DFT results

monoclinic Cs2PbZn2S4 (C2/m), (010) surface, 8.1 Å thick film / HSE03+SOC / calculated band gap: 2.32 eV
tetragonal Au2PdCu3 (P4/mmm) / DFT-PBEsol / calculated band gap: 0.00 eV